{"formula": "Hf2ZrTiS8 (hafnium zirconium titanium sulfide)", "sg": "P2/m, no. 10", "xc": "vdW-DF-C09", "remark": "doubtful: it includes the strain energy of another functional's geometry", "heat of formation [eV per atom]": -1.8}
{"formula": "PtPdTe4 (platinum palladium telluride)", "sg": "P2/m, no. 10", "xc": "DFT-PBEsol", "unit-cell parameter a [Å]": 5.109, "cell length b [Å]": 4.041, "c lattice constant [Å]": 7.000}
{"formula": "MgAg intermetallic", "sg": "R-3m, no. 166", "xc": "DFT-PBEsol", "calculated band-gap energy [eV]": 0.0, "expt.": "MgAg (Pm-3m): band gap 0 eV (metallic, no gap)"}
{"formula": "SnSi2Ge3", "sg": "P3m1", "case": "In substituting for Sn, 1 in 4", "xc": "DFT-PBEsol", "remark": "doubtful", "substitutional energy [eV]": 0.2}